Calculated properties

* Al2O3/Al0.25Ga0.75N(0001) interface, Ga atom (bonded to 4 N at 1.86 to 2.00 Å; 1.9 Å from the defect's centre; 1.6 Å into the Al0.25Ga0.75N from the interface at the N face (000-1) of Al0.25Ga0.75N) at an N dangling bond (backed by three Ga) (charge -1; 1.0 Å into the Al0.25Ga0.75N from the interface at the N face (000-1) of Al0.25Ga0.75N) in a stack: HSE (remark: one small model of the interface; the glass has partly ordered) intrinsic-atomic-orbital (IAO) charge of Ga (ground state) 0.84 e